DFT results

compound, symmetry, system, functional, remark, result
Al1 Mo3, Pm-3n, "Cd(Al) defect, element-rich limits at μi = μi(pure element) or where a vacancy formation energy reaches zero, other compounds neglected", PBEsol on r2SCAN geometries, not checked against measurements, dissolution energy of Cd from bulk Cd (Mo-rich) 1.24 eV; dissolution energy of Cd from bulk Cd (Al-rich) 2.19 eV
Pd2 Si1, P-62m, "Hf(Si) defect, lowest-energy inequivalent site, rich limits bounded by the elemental phases or spontaneous vacancy formation, competing compounds not considered", RPBE on r2SCAN geometries, not checked against measurements, dissolution energy of Hf from bulk Hf (Pd-rich) -1.71 eV; dissolution energy of Hf from bulk Hf (Si-rich) 0.27 eV